Calculated properties

When gas-phase TaH2F fragmenting into TaHF and atomic hydrogen is calculated with B2GP-PLYP-D3(BJ)//ωB97X-D3(BJ) (remark: not checked against measurements; a ground state's spin is unsure), the D_0 is 3.28 eV.
When gas-phase FeF3 fragmenting into FeF2 and atomic fluorine is calculated with ωB97M-V//ωB97X-D3(BJ) (remark: not checked against measurements; unsure, as CCSD(T) disagrees), the D_0 is 3.37 eV.